r2SCAN+rVV10 gives hexagonal Sb₃Y₃Zr₂ (#193) a theoretical band gap of 0.00 eV.
DFT-r2SCAN predicts that monoclinic Co₂FeNi₈ (#12) has a largest atomic moment of 3.10 μB, a magnetisation of 1.23 T, a size of the spin polarisation at Fermi level of 65 % and a lead of parallel spins over the best other order of 60 meV per magnetic atom.
DD-RSH-CAM with spin-orbit coupling predicts that monoclinic dialuminum triselenide (#9) has a theoretical excess of the least direct gap over the band gap by DD-RSH-CAM of 0.00 eV.
r2SCAN+rVV10 predicts that CdGa4Sb4S (Cm) has a volume of 27.7 Å³/atom.
DFT-r2SCAN gives La10Si8O3 (P6/mmm) a magnetic moment of 0.00 μB/atom.
Boltzmann equation in r2SCAN+U, with F's mass set to 1 gives monoclinic FO₂W (#15) (temperature: 300, grain: 50, mass of: F, mass: 1.0) (remark: without scattering by spins) a mean lattice thermal conductivity at 300 K by the Boltzmann equation in r2SCAN+U, with one element's mass changed of 19.85 W/(m K), a lattice thermal conductivity in its best direction at 300 K by the Boltzmann equation in r2SCAN+U, with one element's mass changed of 20.68 W/(m K), a lattice thermal conductivity in its worst direction at 300 K by the Boltzmann equation in r2SCAN+U, with one element's mass changed of 18.83 W/(m K), a ratio of the best direction's lattice thermal conductivity to the worst's at 300 K by the Boltzmann equation in r2SCAN+U, with one element's mass changed of 1.10, a mean lattice thermal conductivity with one isotope of each element at 300 K by the Boltzmann equation in r2SCAN+U, with one element's mass changed of 19.91 W/(m K) and a lattice thermal conductivity along a at 300 K by the Boltzmann equation in r2SCAN+U, with one element's mass changed of 19.35 W/(m K).
rev-vdW-DF2 gives rhombohedral Ca₄S₃ (#166) a density of 2.39 g/cm³, an energy above competing phases of 42 meV/atom and a states at Fermi level of 0.24 per eV per atom.
DFT-r2SCAN gives tetragonal Al₂Pt₅Y (#139) a ratio of the second-greatest to the greatest of the three principal plasma energies of 0.94, a share of sunlight that a flat surface absorbs of 46 %, a transmittance of daylight through a film 10 nm thick of 20 %, a plasmonic quality −ε1/ε2 at 633 nm of 0.00, a reflectance at 633 nm of 50 % and a contrast of the reflectance between polarisations at 633 nm of 10 points.
DFT-HSE06 gives Zn2GeSiAs4 (I-4) a theoretical band gap of 1.41 eV.
the Boltzmann equation for a metal (r2SCAN, scaled by Ziman's formula, with PBEsol's spin-orbit correction) predicts that orthorhombic Mg₂OsY₃ (#65) has a phonon-limited resistivity at 77 K by Ziman's formula in r2SCAN, with any correction for spin-orbit coupling of 6.28 μΩ cm.
r2SCAN+rVV10 gives orthorhombic O₅PaV(011) (#57) a surface energy of 0.92 J/m2.
DFT-r2SCAN gives orthorhombic CaNi₅Si₂ (#71) a formation energy of -0.46 eV/atom.
DFT-r2SCAN predicts that the (101) surface of BaY2Te4 (Pnma) has a surface energy of 0.57 J/m2.
HSE06, of the electrons alone, at long wavelengths predicts that hexagonal Al₃C₃Tm (#194) has a birefringence of 0.159 and a refractive index of 3.011.
DFT-r2SCAN gives orthorhombic strontium scandate (#63) a lattice thermal conductivity in its best direction at 300 K by the Boltzmann equation in r2SCAN of 11.31 W/(m K).
DFT-r2SCAN predicts that YPtSb (F-43m) has a lattice thermal conductivity along a at 300 K by the Boltzmann equation in r2SCAN of 4.18 W/(m K), a lattice thermal conductivity along b at 300 K by the Boltzmann equation in r2SCAN of 4.18 W/(m K), a lattice thermal conductivity along c at 300 K by the Boltzmann equation in r2SCAN of 4.18 W/(m K), a free path beyond which half of the heat is carried at 300 K by the Boltzmann equation in r2SCAN of 33.3 nm, a mean lattice thermal conductivity with one isotope of each element at 300 K by the Boltzmann equation in r2SCAN of 4.20 W/(m K) and a share of the heat-carrying phonons' scattering that is by four-phonon collisions at 300 K by the Boltzmann equation in r2SCAN of 6.7 %.
r2SCAN, intrinsic part, bands filled at 300 K gives hexagonal Al₁₂Pd₇Y₂ (#174) a spin Hall conductivity in r2SCAN with the spin along its own flow of 315 ħ/e S/cm and a spin Hall conductivity in r2SCAN of 19 ħ/e S/cm.
DFT-r2SCAN predicts that tetragonal Cd₃MgSe₄ (#121) has a bulk modulus of 51 GPa.
DFT-r2SCAN gives BaCu2GeSe4 (P3121) a formation energy of -0.85 eV/atom.
DFT-r2SCAN predicts that tetragonal FeGa (#123) has a bulk modulus of 142 GPa.
optB86b-vdW predicts that rhombohedral zirconium(I) chloride (#166) has a theoretical band gap of 0.00 eV.
DFT-r2SCAN predicts that double perovskite bismuth nickel manganese oxide(101̄) (#14) has an ionization potential of 5.25 eV.
r2SCAN+rVV10 gives trigonal BiO₆ScTe (#163) a shear modulus of 65 GPa and a Young's modulus of 169 GPa.
r2SCAN, with independent particles gives monoclinic B₂Ni₃Pt₂ (#12) a film's extinction coefficient k at 365 nm of 2.29 and a film's refractive index n at 365 nm of 2.16.
DFT-HSE06 predicts that rhombohedral Ca₂O₆SbTm (#148) has a highest vibration at Γ, without the longitudinal shift, in HSE06 of 762 cm⁻¹, a scattering efficiency of the strongest Raman line above 50 cm⁻¹ in HSE06 of 89.1 10⁻⁹ per cm and steradian, a scattering efficiency of all the Raman lines above 50 cm⁻¹, longitudinal ones aside, in HSE06 of 205.3 10⁻⁹ per cm and steradian, a share of the strongest Raman line in the spectrum's area, in HSE06 of 43 % and a frequency of the strongest Raman line in HSE06 of 762 cm⁻¹.
DFT-r2SCAN predicts that tetragonal Hf₂RhTa₂ (#139) has a magnetic moment of 0.00 μB/atom.
r2SCAN+U predicts that monoclinic AlCr₃Li₄O₈ (#10) (remark: without scattering by spins) has a lattice thermal conductivity along a at 300 K by the Boltzmann equation in r2SCAN+U of 14.62 W/(m K), a lattice thermal conductivity along b at 300 K by the Boltzmann equation in r2SCAN+U of 13.83 W/(m K), a lattice thermal conductivity along c at 300 K by the Boltzmann equation in r2SCAN+U of 7.64 W/(m K), a lattice thermal conductivity in its best direction at 300 K by the Boltzmann equation in r2SCAN+U of 14.63 W/(m K) and a mean lattice thermal conductivity with one isotope of each element at 300 K by the Boltzmann equation in r2SCAN+U of 11.81 W/(m K).
G₀W₀@r2SCAN gives tetragonal AgGaSe₄Sn (#82) (start: r²SCAN) a least direct gap by G0W0 from r2SCAN of 2.01 eV and an excess of the least direct gap over the band gap by G0W0 from r2SCAN of 0.00 eV.
DFT-r2SCAN predicts that Ca2Cu15Zn2 (R-3m) has a volume of 13.8 Å³/atom.
r2SCAN with spin-orbit coupling gives monoclinic As₃Ge₂Si (#12) an inversion energy by r2SCAN (negative if inverted) of 1.15 eV.
AMSET without the carriers' screening of phonons (r2SCAN's bands fitted to HSE06's, with spin-orbit coupling) predicts that Ga4SnSb2Te (I-4) (temperature: 600, bands: hse06, carriers: electrons, doping: 19) has a share of polar phonons in the pure crystal's scattering of electrons at 600 K of 75 %, a rate at which polar phonons scatter electrons in the pure crystal at 600 K of 11.4 per ps, a conductivity with 10¹⁹ electrons per cm³ at 600 K by AMSET of 672 S/cm and a Seebeck coefficient with 10¹⁹ electrons per cm³ at 600 K by AMSET of -246 μV/K.
DFT-r2SCAN predicts that HfIrSi (Pnma) has a bulk modulus of 228 GPa.